Computed values

| formula | space group | case | functional | remark | overall reaction energy, normalised to the number of atoms removed [eV] |
|---|---|---|---|---|---|
| HfF4 (bulk) | C2/c | etch reaction HfF4(s) + 2 Hhfac(g) → HfF2(hfac)2(g) + 2 HF(g) | HSE06-D3(BJ)//r2SCAN+rVV10 | only r2SCAN+rVV10 has a lab check's verdict | 1.94 |